Computed values

formula	symmetry	method	volume [Å3/atom]
orthorhombic CoNiCu	Imm2, #44	DFT-PBEsol	10.8